Computed values

formula & space group & system & theory & result \\
\hline
monoclinic LiHIBr & Cm & - & PBEsol & calculated band gap 3.11 eV \\
tetragonal MgCdSeS & I4₁md & - & PBEsol & energy of formation -0.92 eV/atom \\
orthorhombic Sr₄NiPtCu₂P₄ & Imm2 & -2% biaxial strain in the (001) plane & r2SCAN & lowest optical phonon at the zone centre (negative if imaginary) 81.85 cm⁻¹ \\
trigonal CoCuIn₃ & P3m1 & +3% biaxial strain in the (11-20) plane & PBEsol & volume 18.4 Å³/atom \\